Calculated properties

DFT (r2SCAN) predicts that an As_In center in rock-salt InTe (1-in-27 replacement) has a density of states within about 0.4 eV of the Fermi energy of 0.455 states/eV per atom. DFT (PBEsol) predicts that the (10-11) facet of La2Y3 (R-3m, no. 166) (9.3 Å thick layer) has a density of states within about 0.2 eV of the Fermi energy of 1.791 states/eV per atom. rVV10 predicts that a two-dimensional crystal of Zr2VS4Te2 (Cm, no. 8) (thickness 1 layer) (remark: doubtful) has a work function of 5.5 eV. DFT (r2SCAN) gives a neutral Va_Mg center in C15b MgLaNi4 (24 atoms per supercell) a density of states within about 0.4 eV of the Fermi energy of 0.839 states/eV per atom. MACE-MPA-0 (machine-learned potential) gives Ge substituting for P (site 1 of 2) in Al2PAs (R3) (1 in 8) a substitutional energy of 1.3 eV. DFT (r2SCAN) gives a neutral Va_Cr center in Ti4CrPd3 (P4/mmm, no. 123) (32-atom supercell, referenced to the pure elements) an energy of formation of 1.3 eV. DFT (PBEsol) predicts that the (110) surface of CoPt5Cu4 (P4/mmm) (7.7 Å film) has a surface energy σ of 2.2 J m⁻². r²SCAN50 gives a Bi_Te center (site 3 of 3) in BaAg2SiSTe3 (P1, no. 1) (dopant: Bi, 5.56%) (remark: doubtful) a computed widest gap in the density of states around E_F of 2.791 eV and a computed ε(lowest unoccupied) − ε(highest occupied) of 2.791 eV. BEEF-vdW gives the (010) facet of Ir3B2 (Fdd2, no. 43) (9.0 Å thick layer) a density of states within about 0.2 eV of the Fermi energy of 0.651 states/eV per atom. SG4 gives the (10-10) surface of ScAu5 (P-62m) (17.3 Å film) a work function of 4.6 eV. DFT (r2SCAN) predicts that a Cd_Al center in CoAl2 (P4/mmm, no. 123) (1-in-16 replacement) has a density of states within about 0.4 eV of the Fermi energy of 0.392 states/eV per atom. AM05 predicts that a (110) surface slab of Co2Pt (around 7 Å thick, {100} surface in the parent cubic setting, substitutional Fe on the outermost Co sites) has a work function of 4.6 eV. DFT (r2SCAN) gives the (010) facet of FeNi5 (Cmmm, no. 65) (15.6 Å thick layer) a net magnetization of 1.1 Bohr magnetons per atom. hybrid DFT (HSE06) predicts that a Ge_Si center in Hg4SiSe6 (Cc, no. 9) (1-in-4 replacement) has a computed widest gap in the density of states around E_F of 0.743 eV and a computed ε(lowest unoccupied) − ε(highest occupied) of 0.743 eV. MACE-MPA-0 (machine-learned potential) predicts that a neutral Va_Zr center (7-fold site) in Zr2NiS4 (Cm, no. 8) (35-atom supercell, referenced to the pure elements) has an energy of formation of 4.8 eV. HISS gives the (010) facet of RbCl2F (Cm, no. 8) (9.2 Å thick layer) an electron affinity (EA) of 2.8 eV.